Task: estimate the PBEsol result for VNbO4 (Cmmm) (+1% biaxial strain in the (001) plane, other dimensions held).
Answer: total magnetic moment per atom 0.31 μ_B/atom